aluminum boride Al2B5 (space group C2/m, monoclinic) | r²SCAN | average volume per atom 8.8 Å³/atom
GaBN2 (space group Pna2_1, orthorhombic) | r²SCAN | average volume per atom 8.3 Å³/atom
nickel niobium nitride NiNb2N4 (space group Immm, orthorhombic) | r²SCAN | average volume per atom 14.4 Å³/atom
CuTe2Cl (space group Pcca, orthorhombic) | optB86b-vdW | magnetic moment per atom 0.00 μB per atom
Mn2RuSn intermetallic (space group Pmmn, orthorhombic) | r²SCAN | average volume per atom 15.7 Å³/atom
ZrSnGe (space group P21/m) | r²SCAN | density 6.40 g cm⁻³ | energy relative to the most stable decomposition products 100 meV/atom | energy of cohesion 4.76 eV atom⁻¹ | density of states at the Fermi level 0.33 per eV per atom
IrAlMgNaO6 (space group P312, trigonal) | r²SCAN+rVV10 | K0 65 GPa
niobium manganese silicide NbMnSi (space group Pnma, orthorhombic), double counting: fixed, bands: pbesol, kelvin: 600 | PBEsol+DMFT at 600 K with a fixed double counting, paramagnetic | paramagnetic DMFT band gap 0.0 eV | largest persistent on-site moment along one axis in the paramagnetic DMFT solution 1.82 μ_B | largest DMFT instantaneous local moment m_inst along the spin quantisation axis 2.54 μ_B
chromium indium silicide Cr2InSi (space group P-1, triclinic) | r²SCAN | formation energy -0.10 eV atom⁻¹
VCo4 (space group I4/m) | r²SCAN | site magnetic moment (max.) 1.78 μ_B | magnetic polarization J 1.19 T | abs((N_↑ − N_↓)/(N_↑ + N_↓)) at EF 40 %
aluminum boride Al2B (space group P2/m, monoclinic) | r²SCAN | magnetic moment per atom 0.00 μB per atom
nickel iron fluoride Ni2FeF7 (space group P4/mmm, tetragonal) | r²SCAN+U | formation energy -2.29 eV atom⁻¹
tantalum niobium telluride TaNbTe4 (space group P2_1/m, monoclinic), NSP calculation | r²SCAN+rVV10 | formation energy -0.46 eV atom⁻¹
manganese gold niobium sulfide MnAuNbS4 (space group I222, orthorhombic) | HSE06+D3 | site magnetic moment (max.) 4.25 μ_B | magnetic polarization J 0.00 T | E(lowest non-FM order) − E(FM) -11 meV per magnetic atom
Ni5Pd3 intermetallic (space group P4/mmm, tetragonal) | the RPA on a reaction (on r²SCAN's orbitals) | energy released on reaction with solid S (RPA) 0.97 eV per S atom
SrSn2 (space group R-3m) | r²SCAN+rVV10 | magnetic moment per atom 0.00 μB per atom
CaCuSnS2 (space group Pm) | r²SCAN | density 4.43 g cm⁻³ | energy relative to the most stable decomposition products 41 meV/atom | energy of cohesion 4.17 eV atom⁻¹ | density of states at the Fermi level 0.07 per eV per atom
MnFeSi2 (space group P21), (100) surface | r²SCAN | surface formation energy 1.94 J m-2
zinc tungsten oxide Zn2WO4 (space group P4_122, tetragonal) | r²SCAN+U | average volume per atom 11.3 Å³/atom
MgGeO4H2 (space group P2_1, monoclinic) | HSE06+D3 | formation energy -1.82 eV atom⁻¹
vanadium molybdenum oxide V3MoO6 (space group Ia-3, cubic) | r²SCAN+U | density 5.26 g cm⁻³ | energy relative to the most stable decomposition products -1 meV/atom
Sn2(PO4)F (space group P-1) | r²SCAN+rVV10 | magnetic moment per atom 0.00 μB per atom
cesium iron molybdenum oxide Cs4Fe2Mo2O11 (space group P2_1/m, monoclinic), (20-1)-oriented surface | r²SCAN (remark: may be polar) | surface formation energy 0.22 J m-2
niobium nickel phosphide NbNi3P3 (space group Cm, monoclinic), NSP calculation | r²SCAN+rVV10 | formation energy -0.55 eV atom⁻¹
GeTa2O7 (space group Pnna) | r²SCAN+rVV10 | magnetic moment per atom 0.00 μB per atom
Ba3(AsO4)2 (space group R-3m), (0001) surface | r²SCAN | surface formation energy 0.51 J m-2
Ti3MoN5 (space group I-4) | r²SCAN | average volume per atom 10.2 Å³/atom
GaMnGdSrO6 (space group P2_1, monoclinic) | r²SCAN+U | formation energy -2.78 eV atom⁻¹
La5Sb4P (space group R3m, rhombohedral) | r²SCAN+rVV10 | formation energy -1.56 eV atom⁻¹
iridium tantalum oxide IrTa2O7 (space group C2/c, monoclinic) | r²SCAN+rVV10 | formation energy -2.44 eV atom⁻¹
indium nitride In3N (space group P6_3/mcm, hexagonal) | r²SCAN | formation energy 0.22 eV atom⁻¹
Ni2Mo3O8 (space group P63mc) | r²SCAN+U | critical strain at the ideal tensile strength 14 % | σ_ideal (tension ∥ c) 23.4 GPa